Simulation summary

Q: What does HSE06@PBE give for the (11-20) surface of CaHfO2F2 [R3m] (5.5 Å film)?
A: The calculated minimum direct band gap is 6.185 eV.

Task: estimate the HSE06@PBE result for a (10-10) thin film of GaAs (film thickness ~10 Å).
Answer: calculated minimum direct band gap 1.650 eV

Q: What does r²SCAN give for SnGe3Se2Te2 [Cm]?
A: The calculated minimum direct band gap is 0.479 eV.

Q: What does HSE give for MgHg2S2Se [P3m1]?
A: The calculated minimum direct band gap is 0.785 eV.